{"compound": "Cd4SnSe5", "space_group": "I4/mmm", "system": "+2% uniaxial strain along [110]", "method": "HSE06", "cell volume per atom [Å³/atom]": 24.0}
{"compound": "L12 TiAl3", "system": "under biaxial strain of +0.5% in the (001) plane", "method": "r2SCAN", "cell volume per atom [Å³/atom]": 15.6}